{"formula": "gaseous TaCl", "case": "name: tantalum monochloride", "xc": "binary-encounter-Bethe (BEB) theory on Hartree-Fock orbitals with an ωB97M-V threshold", "remark": "not checked against measurements; its ionization threshold is unsure; Hartree-Fock's electronic state may differ from DFT's; a ground state's spin is unsure", "total electron-impact ionization cross section at 8 eV [Å²]": 0.0690, "total electron-impact ionization cross section at 10 eV [Å²]": 0.644, "total electron-impact ionization cross section at 12 eV [Å²]": 1.48, "total electron-impact ionization cross section at 15 eV [Å²]": 2.81, "total electron-impact ionization cross section at 20 eV [Å²]": 4.95, "total electron-impact ionization cross section at 30 eV [Å²]": 7.22}
{"formula": "gaseous Hf(NCO)", "case": "name: (isocyanato)hafnium", "xc": "binary-encounter-Bethe (BEB) theory on Hartree-Fock orbitals with an ωB97M-V threshold", "remark": "not checked against measurements; its ionization threshold is unsure; Hartree-Fock's electronic state may differ from DFT's", "total electron-impact ionization cross section at 8 eV [Å²]": 0.357, "total electron-impact ionization cross section at 10 eV [Å²]": 1.43, "total electron-impact ionization cross section at 12 eV [Å²]": 2.37, "total electron-impact ionization cross section at 15 eV [Å²]": 3.77, "total electron-impact ionization cross section at 20 eV [Å²]": 5.53, "total electron-impact ionization cross section at 30 eV [Å²]": 7.84}
{"formula": "gaseous Ru(OAc)", "case": "name: (acetato)ruthenium", "xc": "binary-encounter-Bethe (BEB) theory on Hartree-Fock orbitals with an ωB97M-V threshold", "remark": "not checked against measurements; Hartree-Fock's electronic state may differ from DFT's", "total electron-impact ionization cross section at 8 eV [Å²]": 0.00393, "total electron-impact ionization cross section at 10 eV [Å²]": 0.290, "total electron-impact ionization cross section at 12 eV [Å²]": 0.833, "total electron-impact ionization cross section at 15 eV [Å²]": 2.20, "total electron-impact ionization cross section at 20 eV [Å²]": 4.87, "total electron-impact ionization cross section at 30 eV [Å²]": 8.80}
{"formula": "gaseous GaMe(Me-amd)", "case": "name: (N,N'-dimethylacetamidinato)(methyl)gallium", "xc": "binary-encounter-Bethe (BEB) theory on Hartree-Fock orbitals with an ωB97M-V threshold", "remark": "not checked against measurements", "total electron-impact ionization cross section at 8 eV [Å²]": 0.391, "total electron-impact ionization cross section at 10 eV [Å²]": 0.977, "total electron-impact ionization cross section at 12 eV [Å²]": 1.77, "total electron-impact ionization cross section at 15 eV [Å²]": 3.38, "total electron-impact ionization cross section at 20 eV [Å²]": 7.42, "total electron-impact ionization cross section at 30 eV [Å²]": 13.5}